Computed values

Calculations on Fe₃Cr₅ in Cmmm, No. 65 with TASK yield a density of electronic states g(E) within roughly 0.2 eV on either side of the Fermi level of 0.617 states/eV per atom, a spin polarisation in the vicinity of the Fermi level of 7.24 % and a largest atomic spin magnetic moment of 2.804 μ_B.